Formula  Space group  Case  Method  Remark  Result
monoclinic ZrO2  P21/c  interstitial C, charge +3, spin 1/2, about C1 symmetry, nucleus: O with 4 Zr at 2.10 to 2.32 Å, 2.48 Å from the atom with the most spin  HSE06  this charge is never the stable one  atomic p spin population ρ_p (PAW sphere) 0.026 electrons
a-InGaZnO (In:Ga:Zn = 4:2:3)  -  In atom (with a share of the trapped electrons; neighbours O at 2.17, 2.25, 2.28 and 2.53 Å; nearest metal In at 3.10 Å; 3.25 Å from the defect) at an O vacancy (charge 0; the missing O was bonded to 2 In and 2 Zn; nearest metals In at 2.1 Å, Zn at 2.1 Å, Zn at 2.6 Å, In at 3.2 Å and In at 3.5 Å)  r2SCAN ΔSCF  not checked against measurements; a learned potential made the glass; it may ionize in a larger cell; includes a lasting rearrangement of the glass  In 3d binding energy relative to the average for indium in the defect-free film -0.28 eV